{"formula": "O vacancy with 2 added H atoms near the amorphous Al2O3/amorphous InGaZn4O7 interface", "case": "in the amorphous InGaZn4O7, 0.2 Å away from interface 2", "xc": "DFT-r2SCAN", "remark": "one site in one model; includes a wider rearrangement of the stack; not checked against measurements", "binding energy of 2 H relative to free atoms (positive = bound), in charge state +1 before and after [eV]": 4.58, "binding energy of 2 H relative to free atoms (positive = bound), in charge state 0 before and after [eV]": 4.67}
{"formula": "an O vacancy with added 2 H near the interface of amorphous Al2O3 on amorphous InGaZnO4", "case": "2.5 Å into the amorphous InGaZnO4 from interface 2", "xc": "HISS", "remark": "one site in one model; a nearby site is lower; a lower state of another sort isn't counted; a lower structure may be missing; includes a wider rearrangement of the stack; not checked against measurements", "binding energy of 2 H relative to free atoms (positive = bound), in charge state +2 before and after [eV]": 6.48}
{"formula": "V_O+2H near the interface of a-SiO2 on a-InGaZnO4 (model 2)", "case": "in the amorphous InGaZnO4, 6.6 Å away from interface 1", "xc": "DFT-r2SCAN", "remark": "one site in one model; a nearby site is lower; a lower state of another sort isn't counted; a lower structure may be missing; the passivant doesn't stay bonded at the defect; includes a wider rearrangement of the stack; an unsure charge correction; not checked against measurements", "total detachment energy of 2 H to free atoms, Fermi level at the valence band edge of amorphous InGaZnO4 [eV]": 11.82, "binding energy of 2 H relative to free atoms (positive = bound), with the Fermi level at midgap of amorphous InGaZnO4 [eV]": 10.31}
{"formula": "O vacancy with 2 added H atoms near the amorphous HfO2/amorphous InGaZn4O7 interface", "case": "in the amorphous InGaZn4O7, 6.7 Å away from interface 1", "xc": "DFT-r2SCAN", "remark": "one site in one model; a lower structure may be missing; the passivant doesn't stay bonded at the defect; includes a wider rearrangement of the stack; not checked against measurements", "total detachment energy of 2 H to free atoms, Fermi level at the valence band edge of amorphous InGaZn4O7 [eV]": 7.63, "binding energy of 2 H relative to free atoms (positive = bound), with the Fermi level at midgap of amorphous InGaZn4O7 [eV]": 6.31, "E_b relative to 2 free H atoms (positive if bound), E_F at the CBM of a-InGaZn4O7 [eV]": 4.99}
{"formula": "O vacancy with 2 added H atoms near the amorphous HfO2/amorphous InGa3Zn2O8 interface", "case": "in the amorphous InGa3Zn2O8, 2.5 Å away from interface 1", "xc": "DFT-r2SCAN", "remark": "one site in one model; includes a wider rearrangement of the stack; a lower structure may be missing; the passivant doesn't stay bonded at the defect; not checked against measurements", "total detachment energy of 2 H to free atoms, Fermi level at the valence band edge of amorphous InGa3Zn2O8 [eV]": 9.71, "binding energy of 2 H relative to free atoms (positive = bound), with the Fermi level at midgap of amorphous InGa3Zn2O8 [eV]": 8.00, "E_b relative to 2 free H atoms (positive if bound), E_F at the CBM of a-InGa3Zn2O8 [eV]": 6.29}
{"formula": "O vacancy with 2 added H atoms near the amorphous Al2O3/amorphous InGa3Zn2O8 interface", "case": "in the amorphous InGa3Zn2O8, 4.9 Å away from interface 1", "xc": "DFT-HSE06", "remark": "one site in one model; the passivant doesn't stay bonded at the defect; not checked against measurements", "E_b relative to 2 free H atoms (positive if bound), E_F at the CBM of a-InGa3Zn2O8 [eV]": 5.08}
{"formula": "In vacancy with 2 added H atoms near the amorphous Al2O3/amorphous In3GaZn2O8 interface", "case": "in the amorphous In3GaZn2O8, 2.3 Å away from interface 1", "xc": "DFT-r2SCAN", "remark": "one site in one model; not checked against measurements", "binding energy of 2 H relative to free atoms (positive = bound), in charge state 0 before and after [eV]": 8.76, "binding energy of 2 H relative to free atoms (positive = bound), with the Fermi level at midgap of amorphous In3GaZn2O8 [eV]": 9.31}
{"formula": "an O vacancy with added 2 H near the interface of amorphous HfO2 on amorphous In2O3", "case": "2.4 Å into the amorphous In2O3 from interface 1", "xc": "HISS", "remark": "one site in one model; a lower structure may be missing; not checked against measurements", "binding energy of 2 H relative to free atoms (positive = bound), in charge state +2 before and after [eV]": 5.17, "E_b relative to 2 free H atoms (positive if bound), E_F at the CBM of a-In2O3 [eV]": 5.17}